Computed values

## tetragonal Ta8Co intermetallic in I4/mmm, -1% biaxial strain in the (001) plane
r2SCAN+rVV10 results
density of states within about 0.2 eV of the Fermi energy: 0.799 states/eV per atom
strain energy per atom: 3.115 meV/atom
average in-plane stress (tensile positive): -3.084 GPa

## cubic Pd2CuAl intermetallic in Fm-3m
PBEsol results
density of states within about 0.2 eV of the Fermi energy: 0.421 states/eV per atom
average electron speed at the Fermi level: 7.228 10⁵ m/s

## tetragonal Y2PtZn intermetallic in P4/mmm
WC results
density of states within about 0.2 eV of the Fermi energy: 0.593 states/eV per atom
average electron speed at the Fermi level: 4.543 10⁵ m/s
Voigt–Reuss–Hill shear modulus: 40.18 GPa
VRH-averaged elastic modulus E: 105.3 GPa
single-crystal elastic constant C11: 139.9 GPa
single-crystal elastic constant C12: 77.29 GPa

## monoclinic Au6InSn2 intermetallic in C2/m
PBEsol results
density of states within about 0.2 eV of the Fermi energy: 0.353 states/eV per atom

## tetragonal Fe5Ga intermetallic in P4/mmm
MS1 results
density of states within about 0.2 eV of the Fermi energy: 0.638 states/eV per atom
spin polarization near E_F: -37.04 %
largest atomic spin magnetic moment: 2.596 μB

## hexagonal MnGa2Al6 intermetallic in P-62m, -2% uniaxial strain along [0001]
PBEsol results
density of states within about 0.2 eV of the Fermi energy: 0.315 states/eV per atom
strain energy per atom: 2.270 meV/atom
uniaxial stress σ (positive in tension): -2.233 GPa

## cubic TiAg intermetallic in Pm-3m, on the lattice of TiRu
HSE06 results
density of states within about 0.2 eV of the Fermi energy: 0.476 states/eV per atom
spin polarization near E_F: 0.04 %
single-crystal elastic constant C11: 243.6 GPa
single-crystal elastic constant C12: 289.1 GPa
single-crystal elastic constant C44: 123.1 GPa
largest atomic spin magnetic moment: 0.838 μB

## orthorhombic Ta3NbW2Pt2 intermetallic in Pmm2
r2SCAN results
density of states within about 0.2 eV of the Fermi energy: 0.740 states/eV per atom

## tetragonal manganese cobalt indium nitride (MnCo2InN) in P4/mmm, -1.6% uniaxial strain along [001]
r2SCAN results
density of states within about 0.2 eV of the Fermi energy: 0.454 states/eV per atom
spin polarization near E_F: -56.22 %
largest atomic spin magnetic moment: 3.297 μB

## trigonal Zr3S3Se2Te in P3m1, +1.6% biaxial strain in the (0001) plane
PBEsol results
density of states within about 0.2 eV of the Fermi energy: 0.209 states/eV per atom

## CsRbRhCl4Br2 in I-4m2
r2SCAN results
density of states within about 0.2 eV of the Fermi energy: 0.665 states/eV per atom
spin polarization near E_F: -94.36 %
largest atomic spin magnetic moment: 0.561 μB

## tetragonal lead tin zinc selenide (Pb2SnZnSe4) in P4/mmm, on the lattice of Pb2SnZnS4
rSCAN results
density of states within about 0.2 eV of the Fermi energy: 0.073 states/eV per atom

## AsS in F-43m
PBEsol+D3 results
density of states within about 0.2 eV of the Fermi energy: 0.616 states/eV per atom
average electron speed at the Fermi level: 7.055 10⁵ m/s

## monoclinic Fe2Pt intermetallic in C2/m
PBEsol results
remark: doubtful: the cells may differ in a second way, such as a distortion that only some of them made, so their differences needn't come from the stated change
density of states within about 0.2 eV of the Fermi energy: 0.839 states/eV per atom
spin polarization near E_F: -44.17 %

## Ta4FeIr3 in I4/mmm
r2SCAN-L results
density of states within about 0.2 eV of the Fermi energy: 0.885 states/eV per atom

## tetragonal cerium copper oxide (Ce2CuO4) in I4/mmm
r2SCAN results
density of states within about 0.2 eV of the Fermi energy: 0.516 states/eV per atom
spin polarization near E_F: 86.54 %
largest atomic spin magnetic moment: 0.657 μB

## monoclinic Ti4Mo3 intermetallic in C2/m
PBEsol results
density of states within about 0.2 eV of the Fermi energy: 1.308 states/eV per atom

## BaCu2Si in R3m
PBEsol+D3(BJ) results
density of states within about 0.2 eV of the Fermi energy: 0.497 states/eV per atom
average electron speed at the Fermi level: 4.662 10⁵ m/s

## hexagonal zirconium ruthenium silicide (Zr6RuSi2) in P-62m
LDA results
density of states within about 0.2 eV of the Fermi energy: 1.022 states/eV per atom

## monoclinic AuSi4Sb2 in C2/m, +2% biaxial strain in the (001) plane, other dimensions held
r2SCAN results
density of states within about 0.2 eV of the Fermi energy: 0.330 states/eV per atom
strain energy per atom: 8.888 meV/atom
average in-plane stress (tensile positive): 3.080 GPa

## orthorhombic Co3PdPt2 intermetallic in Amm2
r2SCAN results
density of states within about 0.2 eV of the Fermi energy: 0.657 states/eV per atom
spin polarization near E_F: -61.19 %
largest atomic spin magnetic moment: 2.186 μB

## TaAl2 in P6422
optB86b-vdW results
density of states within about 0.2 eV of the Fermi energy: 0.693 states/eV per atom

## ZrCo5 in F-43m, -1.2% uniaxial strain along [111]
LDA results
density of states within about 0.2 eV of the Fermi energy: 1.420 states/eV per atom
spin polarization near E_F: -64.52 %
largest atomic spin magnetic moment: 1.627 μB
magneto-crystalline anisotropy energy per atom (positive values indicate an easy axis): -0.012 meV/atom
magnetocrystalline anisotropy energy density (positive for an easy axis): -0.167 MJ/m³
orbital contribution to the magnetic moment of the most magnetic element: 0.072 μB

## rhombohedral SrAlB2O6 in R-3
MN12-L results
density of states within about 0.2 eV of the Fermi energy: 0.745 states/eV per atom